DFT results

When an In atom (bonded to 6 O; 3.85 Å from the defect) at an O vacancy holding two H (charge +2; as one H on metal and a hydroxyl; the missing O was bonded to 2 In and 2 Ga; nearest metals Ga at 2.0 Å, In at 2.2 Å, Ga at 2.2 Å, In at 2.7 Å and Ga at 3.4 Å) in amorphous In-Ga oxide (In:Ga = 3:1) is calculated with HSE06 on r2SCAN geometries (remark: such values missed their lab check, which had only other elements; a learned potential made the glass), the ¹¹⁵In quadrupole coupling C_Q (eQV_zz/h) is -220 MHz.
We ran LAK on r2SCAN geometries on an In atom (bonded to 6 O; 3.33 Å from the defect) at interstitial H (charge -1; as a hydroxyl; nearest metals Zn at 2.4 Å, Ga at 2.4 Å, Zn at 2.7 Å, In at 3.1 Å and In at 3.3 Å) in amorphous InGaZnO4 (remark: such values missed their lab check, which had only other elements; a learned potential made the glass; metals trap two of the electrons, and in HSE06 such forms are almost never as stable as charge +1; includes a lasting rearrangement of the glass) and found that its ¹¹⁵In quadrupole coupling C_Q (eQV_zz/h) is 87 MHz.
We ran r2SCAN meta-GGA on an In atom (bonded to 6 O; 2.77 Å from the defect) at interstitial H (charge -1; as a hydroxyl; nearest metals Ga at 2.3 Å, Ga at 2.4 Å, Ga at 2.5 Å, In at 2.5 Å and In at 2.8 Å) in amorphous oxide with a metal composition of In:Ga:Zn = 2:3:1 (remark: such values missed their lab check, which had only other elements; a learned potential made the glass; it may ionize in a larger cell; metals trap two of the electrons, and in HSE06 such forms are almost never as stable as charge +1) and found that its ¹¹⁵In quadrupole coupling C_Q (eQV_zz/h) is -93 MHz and its electric-field-gradient (EFG) asymmetry η is 0.88.
When an In atom (bonded to 6 O at 2.06 to 2.56 Å) in amorphous In-Ga-Zn oxide (In:Ga:Zn = 2:1:1) (defect-free, quenched sample 4) is calculated with HSE06 on r2SCAN geometries (remark: such values missed their lab check, which had only other elements; a learned potential made the glass), the ¹¹⁵In quadrupole coupling C_Q (eQV_zz/h) is 293 MHz.
We ran HSE06 on r2SCAN geometries on an In atom (neighbours O at 2.06, 2.08, 2.12, 2.12 and 2.62 Å; nearest metal Zn at 3.00 Å; 2.59 Å from the defect) at an O vacancy (charge +2; the missing O was bonded to 2 In and 1 Zn; nearest metals In at 2.6 Å, In at 2.6 Å, Zn at 2.9 Å, Ga at 3.1 Å and In at 3.5 Å) in amorphous oxide with a metal composition of In:Ga:Zn = 3:1:1 (remark: such values missed their lab check, which had only other elements; a learned potential made the glass; includes a lasting rearrangement of the glass) and found that its ¹¹⁵In quadrupole coupling C_Q (eQV_zz/h) is 450 MHz and its electric-field-gradient (EFG) asymmetry η is 0.27.
We ran r2SCAN meta-GGA on an In atom (bonded to 5 O; 3.41 Å from the defect) at interstitial H (charge -1; as H on metal; nearest metals In at 1.9 Å, In at 2.2 Å, In at 2.5 Å, In at 3.4 Å and In at 3.6 Å) in amorphous oxide with a metal composition of In:Ga:Zn = 10:1:1 (remark: such values missed their lab check, which had only other elements; a learned potential made the glass; usually not the lowest form at this charge; includes a lasting rearrangement of the glass) and found that its ¹¹⁵In quadrupole coupling C_Q (eQV_zz/h) is 248 MHz and its electric-field-gradient (EFG) asymmetry η is 0.67.
When an In atom (bonded to 6 O at 2.12 to 2.25 Å) in In₂O₃ (amorphous) (pristine, quenched model 1) is calculated with r2SCAN with semicore states (remark: such values missed their lab check, which had only other elements; a learned potential made the glass; the sign means little, as η is near 1), the ¹¹⁵In quadrupole coupling C_Q (eQV_zz/h) is 139 MHz.
When an In atom (bonded to 5 O at 2.07 to 2.23 Å) (the higher in coupling of 2 such) in non-crystalline In-Ga oxide of metal composition In:Ga = 1:1 (pristine, quenched model 3) is calculated with r2SCAN meta-GGA (remark: such values missed their lab check, which had only other elements; a learned potential made the glass), the ¹¹⁵In quadrupole coupling C_Q (eQV_zz/h) is 331 MHz and the electric-field-gradient (EFG) asymmetry η is 0.48.
We ran HSE06 on r2SCAN geometries on an In atom (bonded to 6 O; 3.69 Å from the defect) at an O vacancy (charge +2; the missing O was bonded to 3 In; nearest metals In at 2.2 Å, In at 2.2 Å, In at 2.8 Å, In at 3.3 Å and In at 3.6 Å) in non-crystalline In-Zn oxide of metal composition In:Zn = 2:1 (remark: such values missed their lab check, which had only other elements; a learned potential made the glass; includes a lasting rearrangement of the glass) and found that its ¹¹⁵In quadrupole coupling C_Q (eQV_zz/h) is 243 MHz.
When an In atom (bonded to 6 O at 2.10 to 2.30 Å) in amorphous In-Ga-Zn oxide (In:Ga:Zn = 5:1:6) (defect-free, quenched sample 3) is calculated with LAK on r2SCAN geometries (remark: such values missed their lab check, which had only other elements; a learned potential made the glass), the ¹¹⁵In quadrupole coupling C_Q (eQV_zz/h) is -85 MHz.
We ran r2SCAN meta-GGA on an In atom (bonded to 6 O at 2.01 to 2.48 Å) in amorphous In-Ga-Zn oxide (In:Ga:Zn = 2:1:2) (defect-free, quenched sample 4) (remark: such values missed their lab check, which had only other elements; a learned potential made the glass) and found that its ¹¹⁵In quadrupole coupling C_Q (eQV_zz/h) is -370 MHz and its electric-field-gradient (EFG) asymmetry η is 0.44.
We ran LAK on r2SCAN geometries on an In atom (bonded to 5 O at 2.08 to 2.16 Å) in amorphous oxide with a metal composition of In:Ga:Zn = 3:1:2 (pristine, quenched model 1) (remark: such values missed their lab check, which had only other elements; a learned potential made the glass) and found that its ¹¹⁵In quadrupole coupling C_Q (eQV_zz/h) is -218 MHz.
We ran LAK on r2SCAN geometries on an In atom (with a share of the trapped electrons; neighbours O at 2.12, 2.16, 2.29 and 2.36 Å; nearest metal Zn at 2.80 Å; 4.91 Å from the defect) at an O vacancy holding one H (charge -1; as H on metal; the missing O was bonded to 4 Zn; nearest metals Zn at 1.9 Å, Zn at 2.1 Å, Zn at 2.1 Å, Zn at 2.8 Å and Zn at 3.0 Å) in amorphous oxide with a metal composition of In:Ga:Zn = 1:1:4 (remark: such values missed their lab check, which had only other elements; a learned potential made the glass; it may ionize in a larger cell; metals trap two of the electrons, and in HSE06 such forms are almost never as stable as charge +1) and found that its ¹¹⁵In quadrupole coupling C_Q (eQV_zz/h) is -270 MHz and its electric-field-gradient (EFG) asymmetry η is 0.16.
We ran HSE06 on r2SCAN geometries on an In atom (bonded to 6 O; 2.67 Å from the defect) at interstitial H (charge -1; as a hydroxyl; nearest metals In at 2.3 Å, In at 2.7 Å, Zn at 2.8 Å, In at 2.8 Å and Zn at 3.0 Å) in non-crystalline In-Zn oxide of metal composition In:Zn = 1:1 (remark: such values missed their lab check, which had only other elements; a learned potential made the glass; it may ionize in a larger cell; metals trap two of the electrons, and in HSE06 such forms are almost never as stable as charge +1; includes a lasting rearrangement of the glass) and found that its ¹¹⁵In quadrupole coupling C_Q (eQV_zz/h) is -114 MHz.
When an In atom (bonded to 6 O at 2.12 to 2.43 Å) in amorphous In-Ga-Zn oxide (In:Ga:Zn = 4:2:3) (defect-free, quenched sample 6) is calculated with LAK on r2SCAN geometries (remark: such values missed their lab check, which had only other elements; a learned potential made the glass; the sign means little, as η is near 1), the ¹¹⁵In quadrupole coupling C_Q (eQV_zz/h) is -155 MHz.
We ran HSE06 on r2SCAN geometries on an In atom (bonded to 4 O; to 5 O without the defect; 3.55 Å from the defect) at interstitial H (charge -1; as a hydroxyl; nearest metals Zn at 2.4 Å, Zn at 2.5 Å, In at 2.7 Å, In at 2.7 Å and In at 3.5 Å) in amorphous In-Zn oxide (In:Zn = 5:1) (remark: such values missed their lab check, which had only other elements; a learned potential made the glass; it may ionize in a larger cell; metals trap two of the electrons, and in HSE06 such forms are almost never as stable as charge +1; includes a lasting rearrangement of the glass) and found that its ¹¹⁵In quadrupole coupling C_Q (eQV_zz/h) is -335 MHz.